DFT results

## [Bi(H<sub>2</sub>O)<sub>8</sub>]³⁺(aq) + C<sub>4</sub>H<sub>4</sub>O<sub>6</sub>²⁻(aq) ⇌ [Bi(C<sub>4</sub>H<sub>4</sub>O<sub>6</sub>)(H<sub>2</sub>O)<sub>5</sub>]⁺(aq) + 3 H<sub>2</sub>O, ligand, in any protonation state: L-tartrate
LC-ωPBE-D3(BJ)/SMD//B3LYP-D4 with no outer waters results
remark: the same calculation in ωB97M-V/SMD missed its lab check; the method's mean absolute error on like measurements is 8.8 log units
lg K for complex formation at 25 °C: 17.9

## [Fe(H<sub>2</sub>O)<sub>6</sub>]³⁺(aq) + C<sub>6</sub>H<sub>4</sub>NO<sub>2</sub>⁻(aq) ⇌ [Fe(C<sub>6</sub>H<sub>4</sub>NO<sub>2</sub>)(H<sub>2</sub>O)<sub>4</sub>]²⁺(aq) + 2 H<sub>2</sub>O, ligand, in any protonation state: picolinate
ωB97M-V/SMD//B3LYP-D4 with 12 explicit outer waters results
remark: this method missed its lab check; the method's mean absolute error on like measurements is 1.8 log units
lg K for complex formation at 25 °C: 9.2
standard Gibbs free energy of reaction at 25 °C: -52.2 kJ/mol

## the aqueous equilibrium [La(HO2)2(H2O)5]⁺ + HO2⁻ ⇌ [La(HO2)3(H2O)3] + 2 H2O, ligand, in any protonation state: peroxide
ωB97M-V/C-PCM//B3LYP-D4 with no outer waters results
remark: the same calculation in ωB97M-V/SMD missed its lab check
lg K for complex formation at 25 °C: 15.0

## aqueous equilibrium [Ga(H2O)6]³⁺ + P2O7⁴⁻ ⇌ [Ga(HP2O7)(OH)(H2O)3]⁻ + 2 H2O, ligand, in any protonation state: pyrophosphate
ωB97M-V/SMD//B3LYP-D4 with no outer waters results
remark: this method missed its lab check; the method's mean absolute error on like measurements is 8.1 log units
lg K for complex formation at 25 °C: 47.3
standard Gibbs free energy of reaction at 25 °C: -269.8 kJ/mol

## C<sub>3</sub>H<sub>3</sub>N<sub>2</sub>⁻ binding to [In(H<sub>2</sub>O)<sub>6</sub>]³⁺ in water (giving [In(C<sub>3</sub>H<sub>4</sub>N<sub>2</sub>)(OH)(H<sub>2</sub>O)<sub>4</sub>]²⁺ + H<sub>2</sub>O), ligand, in any protonation state: imidazole
r2SCAN-D4/SMD//B3LYP-D4 with no outer waters results
remark: the same calculation in ωB97M-V/SMD missed its lab check; the method's mean absolute error on like measurements is 8.8 log units
lg K for complex formation at 25 °C: 24.7

## the aqueous equilibrium [In(H2O)6]³⁺ + C4H4NO2⁻ ⇌ [In(C4H4NO2)(H2O)5]²⁺ + H2O, ligand, in any protonation state: succinimidate
DLPNO-CCSD(T)/CBS//B3LYP-D4 plus ωB97M-V/SMD solvation with no outer waters results
remark: the same calculation in ωB97M-V/SMD missed its lab check; the method's mean absolute error on like measurements is 9.5 log units
lg K for complex formation at 25 °C: 15.8

## aqueous-phase ligand substitution [MnCl<sub>2</sub>(H<sub>2</sub>O)<sub>4</sub>] + Cl⁻ → [MnCl<sub>3</sub>(H<sub>2</sub>O)<sub>2</sub>]⁻ + 2 H<sub>2</sub>O
PBE0-D3(BJ)/SMD//B3LYP-D4 with 12 explicit outer waters results
remark: the same calculation in ωB97M-V/SMD missed its lab check; the method's mean absolute error on like measurements is 2.2 log units
lg K for complex formation at 25 °C: -2.8

## SO<sub>3</sub>²⁻ binding to [Al(H<sub>2</sub>O)<sub>6</sub>]³⁺ in water to give [Al(HSO<sub>3</sub>)(OH)(H<sub>2</sub>O)<sub>4</sub>]⁺ with release of H<sub>2</sub>O, ligand, in any protonation state: sulfite
ωB97M-V/SMD//B3LYP-D4 with no outer waters results
remark: this method missed its lab check; the method's mean absolute error on like measurements is 8.1 log units
lg K for complex formation at 25 °C: 25.6
standard Gibbs free energy of reaction at 25 °C: -146.4 kJ/mol

## [CrCl<sub>3</sub>(H<sub>2</sub>O)<sub>3</sub>] + Cl⁻ = [CrCl<sub>4</sub>(H<sub>2</sub>O)<sub>2</sub>]⁻ + H<sub>2</sub>O in water
PBE0-D3(BJ)/SMD//B3LYP-D4 with no outer waters results
remark: the same calculation in ωB97M-V/SMD missed its lab check; the method's mean absolute error on like measurements is 8.8 log units
lg K for complex formation at 25 °C: 3.8

## formation of [Ni(H<sub>2</sub>NSO<sub>3</sub>)(H<sub>2</sub>O)<sub>5</sub>]⁺ from [Ni(H<sub>2</sub>O)<sub>6</sub>]²⁺ and H<sub>2</sub>NSO<sub>3</sub>⁻ with release of H<sub>2</sub>O in aqueous solution, ligand, in any protonation state: sulfamate
r2SCAN-D4/SMD//B3LYP-D4 with 12 explicit outer waters results
remark: the same calculation in ωB97M-V/SMD missed its lab check; the method's mean absolute error on like measurements is 1.9 log units
lg K for complex formation at 25 °C: 3.2

## aqueous complexation reaction [In(H<sub>2</sub>O)<sub>6</sub>]3+ + C<sub>5</sub>H<sub>5</sub>N = [In(C<sub>5</sub>H<sub>5</sub>N)(H<sub>2</sub>O)<sub>5</sub>]3+ + H<sub>2</sub>O, ligand, in any protonation state: pyridine
ωB97M-V/SMD//B3LYP-D4 with 12 explicit outer waters plus a DLPNO-CCSD(T) correction found without them results
remark: the same calculation in ωB97M-V/SMD missed its lab check; the method's mean absolute error on like measurements is 2.3 log units
lg K for complex formation at 25 °C: 5.9

## aqueous-phase ligand substitution [Pb(H<sub>2</sub>O)<sub>6</sub>]²⁺ + C<sub>2</sub>H<sub>3</sub>O<sub>2</sub>⁻ → [Pb(C<sub>2</sub>H<sub>3</sub>O<sub>2</sub>)(H<sub>2</sub>O)<sub>3</sub>]⁺ + 3 H<sub>2</sub>O, ligand, in any protonation state: acetate
LC-ωPBE-D3(BJ)/SMD//B3LYP-D4 with no outer waters results
remark: the same calculation in ωB97M-V/SMD missed its lab check; the method's mean absolute error on like measurements is 8.8 log units
lg K for complex formation at 25 °C: 10.5

## F⁻ coordination to aqueous [TiF(H<sub>2</sub>O)<sub>5</sub>]²⁺ forming [TiF<sub>2</sub>(H<sub>2</sub>O)<sub>4</sub>]⁺ and releasing H<sub>2</sub>O
LC-ωPBE-D3(BJ)/SMD//B3LYP-D4 with no outer waters results
remark: the same calculation in ωB97M-V/SMD missed its lab check; the method's mean absolute error on like measurements is 8.8 log units
lg K for complex formation at 25 °C: 21.4

## aqueous-phase ligand substitution [Cd(H<sub>2</sub>O)<sub>7</sub>]²⁺ + C<sub>2</sub>H<sub>4</sub>NO<sub>2</sub>⁻ → [Cd(C<sub>2</sub>H<sub>4</sub>NO<sub>2</sub>)(H<sub>2</sub>O)<sub>4</sub>]⁺ + 3 H<sub>2</sub>O, ligand, in any protonation state: glycinate
ωB97M-V/C-PCM//B3LYP-D4 with no outer waters results
remark: the same calculation in ωB97M-V/SMD missed its lab check
lg K for complex formation at 25 °C: 16.9

## aqueous equilibrium [In(H2O)6]³⁺ + C2H4O7P2⁴⁻ ⇌ [In(C2H5O7P2)(OH)(H2O)3]⁻ + 2 H2O, ligand, in any protonation state: 1-hydroxyethane-1,1-diphosphonate
ωB97M-V/SMD//B3LYP-D4 with 12 explicit outer waters results
remark: this method missed its lab check; the method's mean absolute error on like measurements is 1.8 log units
lg K for complex formation at 25 °C: 19.4
standard Gibbs free energy of reaction at 25 °C: -111.0 kJ/mol

## the aqueous equilibrium [Fe(C2H9N2)(OH)(H2O)4]³⁺ + C2H8N2 ⇌ [Fe(C2H8N2)2(H2O)2]³⁺ + 3 H2O, ligand, in any protonation state: ethylenediamine
r2SCAN-D4/SMD//B3LYP-D4 with 12 explicit outer waters results
remark: the same calculation in ωB97M-V/SMD missed its lab check; the method's mean absolute error on like measurements is 1.9 log units; a structure keeps a stray imaginary mode
lg K for complex formation at 25 °C: 7.8